Compound	Case	Functional	Remark	Impurity segregation energy at its preferred segregation site, relative to its preferred site in bulk molybdenum (negative if bound) [eV]
Cu-decorated Σ9 (221)[1-10] symmetric tilt grain boundary in bcc Mo	solute coverage of 1.12 nm⁻²	r2SCAN	this method missed its lab check	-1.52